| Compound | Symmetry | Case | Functional | Remark | Result | expt. |
|---|---|---|---|---|---|---|
| (0 1 0) Ca₄AuSnN₂ surface | Amm2 | 8.7 Å film | r2SCAN | - | vacuum work function 3.03 eV | - |
| Hf₃ZrS₅Te₃ | Pm | neutral sulfur vacancy (VS) (site 2 of 5), 24-atom cell | BEEF-vdW | doubtful: the moment doesn't fit the electron count, so bands are partly filled on this k-mesh | total spin moment ms of the cell 1.678 μ_B; maximum atom-resolved spin moment 0.286 μ_B | - |
| Pd₆Sn₂Si | P-62m | - | PET-MAD-S 1.6 (machine-learned potential) | - | modulus of rigidity (Hill average) 37.90 GPa; aggregate Young's modulus Y (VRH) 104.0 GPa; elastic tensor component C11 202.9 GPa; elastic tensor component C12 118.8 GPa; elastic tensor component C13 121.4 GPa; elastic tensor component C33 135.3 GPa | - |
| (11-20) La₂CoSi surface | R3m | 8.1 Å film | r2SCAN | - | electron affinity χ 2.90 eV | - |
| CoCu₅Al₄ | C2/m | - | PBEsol+DMFT | - | largest long-lived d-shell local moment in the paramagnetic state 0.726 μ_B; largest unscreened (instantaneous) d-shell local moment 1.521 μ_B | - |
| SrZn2 | P63/mmc | Mg substituting for Zn (6-fold site), 1 in 24 | r2SCAN | - | electronic DOS in a window of about ±0.4 eV centered on the Fermi energy 0.502 states/eV per atom | - |
| (10-10) CdZn₂S₂Se surface | P6₃mc | 3.4 Å film | PBEsol | - | surface energy per unit area 0.31 J/m^2 | - |
| SrCa₄Mg | - | (110) thin film, about 8 Å thick (on the ordered crystal's own axes), with Cd for the outermost Ca | r2SCAN | - | vacuum work function 3.02 eV | - |
| Sc₄InAl | - | (11-20) thin film, about 7 Å thick, with Cd for the outermost Al | PBEsol | - | calculated energy gap 0.00 eV | - |
| Li₂Cd₂In₂Te₅Se | P1 | - | r2SCAN | - | cell volume per atom 32.7 Å³ per atom | - |
| RhAsTe | P2₁3 | - | LDA | - | calculated direct band gap 0.862 eV | - |
| (1 0 0) BaCrO₄ surface | I4₁/amd | 3.9 Å film | GW (G₀W₀@r2SCAN) | - | calculated direct band gap 7.081 eV | bulk BaCrO4 (Pnma): band gap = 2.6 eV |